At the r2SCAN+rVV10 level, the clean InP(110) surface after uptake of 16.3 Cl atoms/nm² (simulation cell with a 1.47 nm² cross-section parallel to the surface) (remark: a rebuilt layer, which a real surface needn't reach; this method missed its lab check on level shifts) shows a highest occupied level of the slab's upper half (relative to vacuum) of -6.50 eV and a lowest unoccupied level of the slab's upper half (relative to vacuum) of -5.48 eV.